Computed values

[RPBE at r2SCAN's lattice] diamond cubic Si in Fd-3m, In on Si's site next to interstitial Li, charge 0, C3v symmetry: average distance between the defect Li and its 3 neighbouring Si atoms in a supercell of 64 lattice sites sampled at a single k-point = 2.485 angstrom